First-principles data

With transition-state theory on HSE06-D3(BJ)//r2SCAN+rVV10, we obtain for the reaction O-[C4H12NSi]* + TiCl4 → O-TiCl3* + [C4H12NSi]Cl at a full inhibitor layer of bis(dimethylamino)dimethylsilane (bound by SiMe2(NMe2)2 + H* → SiC4H12N* + C2H7N; 2.1 per nm²) on amorphous SiO2 film surface with an areal OH density of 4.1/nm² (1.45 nm² supercell, gas pressure 10 Pa) (remark: not checked against measurements; one patch of a glass that a learned potential made; the slab has a lower form; with estimated vibrations) a log10[k(250 °C)/s⁻¹] for the adsorbed precursor state reacting of -3.6. With r2SCAN+rVV10, we obtain for a single Ru adatom on the Cu(111) surface whose outermost layer is one-quarter Sn (remark: functionals disagree on its spin; the added element's arrangement is assumed) an energy change when the adatom swaps with a surface atom of -0.920 eV. With LAK on r2SCAN geometries, we obtain for a Zn atom (bonded to 4 O at 1.97 to 2.00 Å) in amorphous In-Ga-Zn-O (In:Ga:Zn = 1:1:4) (quenched structure 4, no defects) (remark: such values missed their lab check; a learned potential made the glass) a zinc-67 quadrupolar coupling C_Q of 23.0 MHz. Calculations on the O-B pair (O_i–B_C) in 4H-carborundum (4H polytype, charge +2, spin 1/2, on the quasi-cubic site of C, about Cs symmetry, nucleus: C with 4 Si at 1.86 to 1.91 Å, 3.13 Å from the atom with the most spin, mean of 2 alike) with r2SCAN on HSE06 geometries (remark: in a test radical the isotropic part was over 25% off the all-electron value) yield an isotropic ¹³C hyperfine coupling constant of 7.77 MHz and a b(¹³C) (where A∥ = a + 2b) of 4.25 MHz. With r2SCAN on HSE06 geometries, we obtain for substitutional P on the Si site in orthorhombic disilicon dinitride oxide (Cmc2_1, no. 36) (defect charge -2, electron spin 1/2, point symmetry ~C1) (remark: this charge is never the stable one) a combined contribution of all nitrogen atoms to the net spin magnetisation of 0.22 electrons, a combined contribution of all oxygen atoms to the net spin magnetisation of 0.09 electrons, a combined contribution of all phosphorus atoms to the net spin magnetisation of 0.65 electrons and a combined contribution of all silicon atoms to the net spin magnetisation of 0.04 electrons. Calculations on H transfer to the surface, AlH2(N(CH3)3)* → AlH(N(CH3)3)* + H*, on Al/Sc-terminated Al3Sc(111) with r2SCAN+rVV10//rev-vdW-DF2 (remark: this method puts whole depositions too far uphill) yield a ΔE_rxn (species adsorbed separately) of -0.12 eV. Calculations on the gas-phase reaction MoOCl4 + Si(OOH)(OSiH3)3 → Mo(OOSi(OSiH3)3)(OH)Cl4 (second reactant: a molecular model of a hydroperoxide; surface modeled: silica) with ωB97M-V//ωB97X-D3(BJ) (remark: not checked against measurements) yield a reaction enthalpy ΔHr (298 K) of 36.8 kJ mol⁻¹, a Gibbs free energy change for the reaction at 100 °C and 1 bar of 113.9 kJ mol⁻¹, a Gibbs free energy change for the reaction at 200 °C and 1 bar of 135.5 kJ mol⁻¹, a Gibbs free energy change for the reaction at 300 °C and 1 bar of 157.0 kJ mol⁻¹ and a Gibbs free energy change for the reaction at 400 °C and 1 bar of 178.4 kJ mol⁻¹. Calculations on the aqueous cleavage of the Si-N bond of Si(NH2)2-NH in the ring Si(NH2)2NH(SiH2NH)2 (a cluster model of silicon nitride) by F⁻ (associative pathway, 3 additional explicit waters, etchant concentration 1 mol/L) with ωB97M-V/C-PCM//B3LYP-D4 (remark: this method missed its lab check; ωB97M-V's Si-N barriers are far below those from measured etch rates) yield a ΔG‡(25 °C, largest rise from reactants or any earlier minimum) of 83.4 kJ mol⁻¹ and a common logarithm of the transition-state theory (TST) rate per bond per second in 1 molar etchant at 25 °C of -1.8. Calculations on an In atom (bonded to 5 O at 2.05 to 2.15 Å) in amorphous In-Ga-Zn-O (In:Ga:Zn = 10:1:1) (quenched structure 4, no defects) with LAK on r2SCAN geometries (remark: such values missed their lab check, which had only other elements; a learned potential made the glass) yield a ¹¹⁵In NQCC (C_Q) of 195 MHz. With r2SCAN+rVV10, we obtain for the reaction [C6H6N]* + Mo(NtBu)2(NMe2)2 → NMe2* + [C6H6N]Mo(NtBu)2(NMe2) (Mo(NtBu)2(NMe2)2 = bis(tert-butylimido)bis(dimethylamido)molybdenum) at a full inhibitor layer of aniline (bound by aniline + OH* → C6H6N* + H2O; 4.5 per nm²) on amorphous Al2O3 with 7.2 OH per nm² (1.11 nm² cell) (remark: not checked against measurements; a surface atom is drawn up, over an unknown barrier; one patch of a glass that a learned potential made; the slab has a lower form) a ΔE_rxn (separated reactants → separated products) of 3.65 eV. With r2SCAN+rVV10, we obtain for Si_B in free-standing monolayer h-BN (remark: depends on the cell's size; a lower bound, as the guest's own compounds aren't counted; not checked against measurements) a defect formation energy in the neutral charge state, B-rich limit, bulk diamond-cubic Si as the Si reservoir of 2.94 eV and a defect formation energy in the neutral charge state, N-rich limit, bulk diamond-cubic Si as the Si reservoir of 0.26 eV. With HSE06 on r2SCAN geometries, we obtain for an O atom (bonded to 1 In and 2 Ga at 1.87 to 2.20 Å) in reduced-density amorphous InGaZnO4 (ρ = 5.53 g cm⁻³) (quenched structure 6, no defects) (remark: such values missed their lab check; a learned potential made the glass) a C_Q(¹⁷O) of 6.27 MHz. Calculations on the etch step (*Si)2GeF2 → the surface without it + GeF2(g) (GeF2 leaving; once the site has reacted with 1 F2; Ge in place of the reacting Si atom) on Si(100)(2×1)-F, one F atop each dimer atom (surface unit cell of 1.18 nm²) with HSE06-D3(BJ)//r2SCAN+rVV10 with a ωB97M-V cluster correction (remark: r2SCAN+rVV10 missed its lab check on desorption) yield a ΔE_rxn (to separated products) of 2.31 eV and a desorption energy of the gaseous reaction product of 0.43 eV. Calculations on the reaction Zr(CH3)2* + F* + CH4(g) → Zr(CH3)3* + HF(g) at the added Zr atom (originally bonded to 6 F) on β-ZrF4(100) slab with one ZrF4 unit added (surface unit cell of 1.54 nm²) with ωB97M-V//r2SCAN+rVV10 (remark: not checked against measurements) yield a ΔE_rxn for the ligand-uptake step of 2.88 eV. Calculations on one impact of a neutral 6.8 eV Xe atom on clean Pt(111) (angle to normal: 30°, impact parameters: 1.76 Å and 1.02 Å (two top-layer Pt atoms), slab temperature: 0 K, time: at max. force on projectile) with PBEsol on r2SCAN geometries (remark: not checked against measurements; one trajectory, not a mean) yield a potential energy with respect to the substrate at rest and the projectile at infinite separation of 2.00 eV. Calculations on the gas-phase reaction AlHMe2 + NH3 → AlHMe(NH2) + CH4 with ωB97M-V//PBE0-D3(BJ) (remark: not checked against measurements; the barrier from the reactants' complex may be much higher) yield an enthalpy of activation at 298 K (one step, relative to separated reactants) of 17.6 kJ mol⁻¹, a ΔG^‡ at 298 K, 1 bar for one step, referenced to isolated reactants of 63 kJ mol⁻¹, a ΔG^‡ at 500 K, 1 bar for one step, referenced to isolated reactants of 93 kJ mol⁻¹ and a ΔG^‡ at 700 K, 1 bar for one step, referenced to isolated reactants of 122 kJ mol⁻¹. With r2SCAN meta-GGA, we obtain for charge-compensated Ba-doped tetragonal ZrO2 (P42/nmc) with Ba on 3.12% of cation sites and vacancies on 1.56% of O sites (εxx = εyy = -2% referred to the polar phase's (111) plane, this phase's own lowest-energy orientation, one SQS realization, Zr31BaO63) (remark: not checked against measurements; the tetragonal cell is distorted, and is tetragonal only on average) a pseudocubic lattice parameter, shortest axis of 5.135 Å, an intermediate-length cell edge in the pseudocubic setting of 5.137 Å and a pseudocubic long-axis length of 5.291 Å. With HSE06 on r2SCAN geometries, we obtain for an In atom (bonded to 6 O at 2.03 to 2.41 Å) in amorphous InGaO_x (In/Ga = 1/1) (quenched structure 4, no defects) (remark: such values missed their lab check, which had only other elements; a learned potential made the glass) a ¹¹⁵In NQCC (C_Q) of -416 MHz. With HSE06-D3//r2SCAN+rVV10, we obtain for ZnCl2/hydroxylated β-Ga2O3(010) with terminal and bridging OH coverages of 5.8 and 5.8 nm⁻² respectively (adsorbed without dissociation, 0.73/nm²) (remark: not checked against measurements; partly dissociated, with a bond stretched by over 18%) an E_slab+ads − E_slab − E_ads,free of -1.99 eV. Calculations on BHCl(a) → BCl(a) + H(a) on the Ru(0001) facet with harmonic transition-state theory on r2SCAN+rVV10//rev-vdW-DF2 (remark: the same calculation in rev-vdW-DF2 missed its lab check on barriers) yield a log10 kb (s⁻¹ per site, unit coverages) at 300 °C of 10.6. Calculations on half-Heusler MgCuBi (F-43m) (r2SCAN structure) with HSE06 + Boltzmann transport with a constant relaxation time (remark: the same calculation in r2SCAN missed its lab check on Hall coefficients for a constant mean free path) yield an ordinary RH at 295 K (low-field limit, negative if electron-like) of -0.163 ×10⁻¹⁰ m³/C. With transition-state theory on rev-vdW-DF2//r2SCAN+rVV10, we obtain for the reaction [C4H10O3P]* + Mo(CO)6 → [C4H10O3P]Mo(CO)5* + CO at a full inhibitor layer of butylphosphonic acid (bound by BuPO3H2 → PC4H10O3* + ½ H2; 5.9 per nm²) on clean Mo(110) (1.54 nm² supercell, gas pressure 10 Pa) (remark: not checked against measurements; from a constrained structure, not a true saddle; its electronic state is in doubt; the final products' energy is unknown; with estimated vibrations) a log10 of the net rate per site in s⁻¹ at 150 °C, ignoring competing reactions of -74.5, a log10 of the net rate per site in s⁻¹ at 250 °C, ignoring competing reactions of -61.0 and a log10 of the net rate per site in s⁻¹ at 350 °C, ignoring competing reactions of -51.7. With rev-vdW-DF2, we obtain for (110)-oriented CoAl with Al(CH3CH(CH2)CH3)2Cl adsorbed on its Al/Co-terminated surface (remark: some starts fell apart, so it may be short-lived) a change in zero-point energy upon adsorption of -0.08 eV, a net adsorbate charge (Bader partitioning of the electron density) of -0.06 e, a Δφ on adsorption at 1.6 nm² per adsorbate of -0.25 eV and a highest-frequency harmonic mode of the adsorbate of 2993 1/cm. With rev-vdW-DF2//r2SCAN+rVV10, we obtain for the reaction O-H* + HfI4 → O-HfI3* + HI on TiN(111) with a full monolayer of O at the next-layer N lattice sites and 1/3 ML H bonded to O (0.93 nm² surface unit cell) (remark: r2SCAN+rVV10 missed its lab check on barriers) an activation barrier from the adsorbed state of 0.63 eV and an apparent activation energy relative to the separated reactants of -0.61 eV.